{"compound": "monoclinic CaCo₂Mn₄O₁₂", "space_group": "C2", "method": "r2SCAN+U+rVV10", "magnetic moment [Bohr magnetons per atom]": 0.63}
{"compound": "tetragonal Y₂Pd₁₄B₅", "space_group": "I4₁/amd", "method": "r2SCAN meta-GGA", "Y 4d projected DOS at the Fermi level (states/eV per Y atom)": 0.30, "Pd 4d projected DOS at the Fermi level (states/eV per Pd atom)": 0.22, "B 2p projected DOS at the Fermi level (states/eV per B atom)": 0.33}
{"compound": "cubic Pb₂Cm₂O₇", "space_group": "Fd3̄m", "method": "r2SCAN shifted to the HSE06 gap", "α_dir(589 nm) [per μm]": 0.35, "theoretical maximum power conversion efficiency of a 0.5 μm thick solar cell from direct absorption [%]": 12.3}
{"compound": "Ti2CrAl", "space_group": "P4/mmm", "method": "r2SCAN meta-GGA", "magnetic moment [Bohr magnetons per atom]": 0.00}
{"compound": "K2Ag3F8", "space_group": "P4/mmm", "method": "r2SCAN meta-GGA", "shortest Ag–F bond length [angstrom]": 2.08, "shortest K–F bond length [angstrom]": 2.85}
{"compound": "Ba3Pd", "space_group": "Imm2", "method": "r2SCAN+rVV10", "⟨q_Bader⟩(Ba) [e]": 0.61, "⟨q_Bader⟩(Pd) [e]": -1.83}
{"compound": "orthorhombic Zr₄CoCu₃", "space_group": "Pmm2", "method": "r2SCAN meta-GGA", "⟨q_Bader⟩(Zr) [e]": 1.34, "⟨q_Bader⟩(Co) [e]": -1.46, "⟨q_Bader⟩(Cu) [e]": -1.30}
{"compound": "SrRhAl5", "space_group": "P4/mmm", "method": "r2SCAN meta-GGA", "volume-normalized absorption cross section of a small nanosphere in water (400–700 nm) [μm²/μm³]": 16, "volume-normalized absorption cross section of a small nanosphere in water (700–1350 nm) [μm²/μm³]": 5.6}
{"compound": "monoclinic Sc₃SiTe₂", "space_group": "C2/m", "method": "r2SCAN meta-GGA", "ε_2 at 0.5 eV excluding the intraband (Drude) term": 0.85, "ε_2 at 0.75 eV excluding the intraband (Drude) term": 1.1, "ε_2 at 1 eV excluding the intraband (Drude) term": 3.5, "ε_2 at 1.25 eV excluding the intraband (Drude) term": 9.0, "ε_2 at 1.5 eV excluding the intraband (Drude) term": 12, "ε_2 at 2 eV excluding the intraband (Drude) term": 12}
{"compound": "monoclinic Li₃Pm₂YTe₆", "space_group": "C2/m", "method": "r2SCAN+rVV10", "out-of-plane hole effective mass (⊥ ab) [m0]": 0.24, "m_h* (∥ a) [m0]": 1.4, "m_h* (∥ b) [m0]": 1.4}
{"compound": "Mg5CoO6", "space_group": "C2/m", "method": "r2SCAN+U", "K/G": 1.38, "longitudinal elastic wave velocity (v_l) [km/s]": 9.07, "transverse sound velocity [km/s]": 5.50, "average speed of sound [km/s]": 6.08, "T_Debye [K]": 859, "κ_min [W/mK]": 2.5}
{"compound": "C5H7N2O3PZn", "space_group": "P21/c", "method": "r2SCAN + spin-orbit coupling", "valence-band spin splitting Δ_v [meV]": 0.00, "α (VB spin splitting) [eV Å]": 0.00, "CB spin splitting [meV]": 0.00, "conduction-band spin-splitting coefficient α [eV Å]": 0.00}